Calculations on HoHg2 (P6/mmm) with r²SCAN yield a R at λ = 450 nm of 46 %, a R at λ = 550 nm of 52 %, a R at λ = 633 nm of 56 % and a R at λ = 650 nm of 56 %.
With r²SCAN, we obtain for the Sc-Rh-Pd compound Sc4RhPd2 (R-3m) a R at λ = 450 nm of 32 %, a R at λ = 550 nm of 47 %, a R at λ = 633 nm of 52 % and a R at λ = 650 nm of 52 %.
With r²SCAN, we obtain for MoRh2Pt4 (C2/m) a R at λ = 450 nm of 73 %, a R at λ = 550 nm of 75 %, a R at λ = 633 nm of 75 % and a R at λ = 650 nm of 75 %.
With r²SCAN, we obtain for MgAg2Ga3 (Pmc21) a R at λ = 450 nm of 79 %, a R at λ = 550 nm of 76 %, a R at λ = 633 nm of 77 % and a R at λ = 650 nm of 78 %.
With r²SCAN, we obtain for Ca8Ag2Bi (C2/m) a R at λ = 450 nm of 47 %, a R at λ = 550 nm of 54 %, a R at λ = 633 nm of 63 % and a R at λ = 650 nm of 64 %.
Calculations on Y4CNS2 (P-3m1) with r²SCAN yield a R at λ = 450 nm of 29 %, a R at λ = 550 nm of 28 %, a R at λ = 633 nm of 26 % and a R at λ = 650 nm of 26 %.
Calculations on the Sc-Zn compound ScZn11 (I4_1/amd) with r²SCAN yield a R at λ = 450 nm of 69 %, a R at λ = 550 nm of 68 %, a R at λ = 633 nm of 66 % and a R at λ = 650 nm of 65 %.
Calculations on the Ta-Nb-Co compound TaNbCo4 (F-43m) with r²SCAN yield a R at λ = 450 nm of 56 %, a R at λ = 550 nm of 58 %, a R at λ = 633 nm of 60 % and a R at λ = 650 nm of 60 %.
With r²SCAN, we obtain for Ni7AsP2 (I4/mmm) a R at λ = 450 nm of 47 %, a R at λ = 550 nm of 53 %, a R at λ = 633 nm of 56 % and a R at λ = 650 nm of 56 %.
With r²SCAN, we obtain for barium gold indium germanide (BaAu2InGe) (P4/nmm) a R at λ = 450 nm of 48 %, a R at λ = 550 nm of 56 %, a R at λ = 633 nm of 58 % and a R at λ = 650 nm of 57 %.
With r²SCAN, we obtain for the La-Ag-Au compound LaAgAu2 (Pmmn) a R at λ = 450 nm of 52 %, a R at λ = 550 nm of 56 %, a R at λ = 633 nm of 59 % and a R at λ = 650 nm of 59 %.
Calculations on scandium niobium silicide (ScNb2Si2) (P4/mbm) with r²SCAN yield a R at λ = 450 nm of 50 %, a R at λ = 550 nm of 52 %, a R at λ = 633 nm of 52 % and a R at λ = 650 nm of 52 %.
Calculations on lead mercury selenide (Pb4HgSe5) (I4/mmm) with r²SCAN+rVV10 yield a R at λ = 450 nm of 58 %, a R at λ = 550 nm of 51 %, a R at λ = 633 nm of 51 % and a R at λ = 650 nm of 52 %.
With r²SCAN, we obtain for calcium gold silicide (CaAu11Si) (C2/m) a R at λ = 450 nm of 51 %, a R at λ = 550 nm of 65 %, a R at λ = 633 nm of 70 % and a R at λ = 650 nm of 70 %.
With r²SCAN, we obtain for the Ba-Zn-Ga compound BaZnGa6 (P4/mmm) a R at λ = 450 nm of 62 %, a R at λ = 550 nm of 60 %, a R at λ = 633 nm of 61 % and a R at λ = 650 nm of 60 %.
With r²SCAN, we obtain for YNi3B (Imma) a R at λ = 450 nm of 49 %, a R at λ = 550 nm of 59 %, a R at λ = 633 nm of 63 % and a R at λ = 650 nm of 63 %.
Calculations on Au7Zn5 (C2/m) with r²SCAN yield a R at λ = 450 nm of 66 %, a R at λ = 550 nm of 71 %, a R at λ = 633 nm of 76 % and a R at λ = 650 nm of 77 %.
Calculations on the Ta-Pd-Al compound TaPd8Al2 (Immm) with r²SCAN yield a R at λ = 450 nm of 58 %, a R at λ = 550 nm of 57 %, a R at λ = 633 nm of 57 % and a R at λ = 650 nm of 57 %.
Calculations on Ni5SiBi (P4/mmm) with r²SCAN yield a R at λ = 450 nm of 48 %, a R at λ = 550 nm of 55 %, a R at λ = 633 nm of 60 % and a R at λ = 650 nm of 61 %.
Calculations on the Sc-Pd-Pt-Ga compound Sc3Pd2PtGa3 (P-62m) with r²SCAN yield a R at λ = 450 nm of 45 %, a R at λ = 550 nm of 59 %, a R at λ = 633 nm of 56 % and a R at λ = 650 nm of 55 %.
Calculations on LaNi6Ge4 (P-6m2) with r²SCAN yield a R at λ = 450 nm of 44 %, a R at λ = 550 nm of 47 %, a R at λ = 633 nm of 53 % and a R at λ = 650 nm of 54 %.
With r²SCAN, we obtain for Ni8SbP2 (C2/m) a R at λ = 450 nm of 44 %, a R at λ = 550 nm of 50 %, a R at λ = 633 nm of 53 % and a R at λ = 650 nm of 53 %.
Calculations on Cu4Au3Zn (Immm) with r²SCAN yield a R at λ = 450 nm of 53 %, a R at λ = 550 nm of 67 %, a R at λ = 633 nm of 78 % and a R at λ = 650 nm of 80 %.
With r²SCAN, we obtain for the Y-Cu-In compound Y3Cu2In3 (P-62m) a R at λ = 450 nm of 46 %, a R at λ = 550 nm of 47 %, a R at λ = 633 nm of 61 % and a R at λ = 650 nm of 62 %.
With r²SCAN, we obtain for Ca2Cu4AuAs3 (P-4m2) a R at λ = 450 nm of 39 %, a R at λ = 550 nm of 44 %, a R at λ = 633 nm of 51 % and a R at λ = 650 nm of 52 %.
With r²SCAN, we obtain for the Zn-Ga-Al compound Zn3GaAl12 (P4/mmm) a R at λ = 450 nm of 89 %, a R at λ = 550 nm of 88 %, a R at λ = 633 nm of 84 % and a R at λ = 650 nm of 83 %.
With r²SCAN+rVV10, we obtain for BaSbP (P2_1/m) a R at λ = 450 nm of 42 %, a R at λ = 550 nm of 49 %, a R at λ = 633 nm of 52 % and a R at λ = 650 nm of 53 %.
Calculations on the Y-Ag-Ga compound Y2Ag3Ga (Pmm2) with r²SCAN yield a R at λ = 450 nm of 43 %, a R at λ = 550 nm of 59 %, a R at λ = 633 nm of 63 % and a R at λ = 650 nm of 63 %.
With r²SCAN, we obtain for the Ca-Zn-Al compound Ca2Zn5Al3 (Ibam) a R at λ = 450 nm of 50 %, a R at λ = 550 nm of 54 %, a R at λ = 633 nm of 55 % and a R at λ = 650 nm of 57 %.
Calculations on HfAl2Si (Cmcm) with r²SCAN yield a R at λ = 450 nm of 61 %, a R at λ = 550 nm of 63 %, a R at λ = 633 nm of 64 % and a R at λ = 650 nm of 64 %.
Calculations on uranium gold silicide (UAuSi) (P-6m2) with r²SCAN yield a R at λ = 450 nm of 43 %, a R at λ = 550 nm of 46 %, a R at λ = 633 nm of 50 % and a R at λ = 650 nm of 50 %.
With r²SCAN, we obtain for the Mg-Ag-Ga compound MgAg5Ga6 (C2/m) a R at λ = 450 nm of 83 %, a R at λ = 550 nm of 82 %, a R at λ = 633 nm of 83 % and a R at λ = 650 nm of 83 %.